Task: estimate the hybrid DFT (HSE06) result for Y2SSe2 in Cmcm.
Answer: theoretical widest gap near the Fermi level 1.304 eV and theoretical gap between filled and empty levels 1.304 eV

Task: estimate the DFT (r2SCAN) result for Cu2 La1 Sb2 Sr1 (112̄0) in P3̄m1, No. 164 (4.4 Å thick).
Answer: work function 3.17 eV

Task: estimate the DFT-PBEsol result for a neutral Ta antisite on the Ni site (Ta_Ni) in Ni1 Ta2 V3 in R3̄m, No. 166 (24-atom supercell, elemental reference states).
Answer: formation energy 0.76 eV

Task: estimate the DFT-PBEsol result for Ba3Hg2P4 in C2/m.
Answer: mean distance from Hg to its 4 nearest neighbours 2.692 Å

Task: estimate the DFT (r2SCAN) result for the (101) surface of ZrW4Mo5 in P4/mmm (12.4 Å film).
Answer: work function 3.98 eV

Task: estimate the PBEsol+U result for Eu at the Sr position (Eu_Sr) (next to 4 Rh and 4 Si) in Ge1 Rh2 Si1 Sr2 in P4mm, No. 99 (substitution level 1/8).
Answer: density of states within about 0.4 eV of the Fermi level 0.527 states/eV per atom, spin polarisation near the Fermi level -0.41 %, net spin moment of the cell 7.268 μB and largest spin moment on one atom 6.751 μB

Q: What does DFT (r2SCAN) give for the (110) surface of Rb2Co2NiS4 in Fmmm (4.9 Å film)?
A: The net magnetic moment is 0.44 μB per atom.

Q: What does DFT (r2SCAN) give for a neutral As vacancy (V_As) (site 3 of 5) in As5 B1 Ga4 in R3m, No. 160 (70-atom simulation cell) (remark: doubtful: the moment doesn't fit the electron count, so bands are partly filled on this k-mesh)?
A: The theoretical widest gap near the Fermi level is 0.293 eV and the theoretical gap between filled and empty levels is 0.000 eV.